Calculated properties

Cd2MgHg2ZnS6 (space group Cm), -3% biaxial strain in the (001) plane, other dimensions held by DD-RSH-CAM -> theoretical smallest direct gap 2.442 eV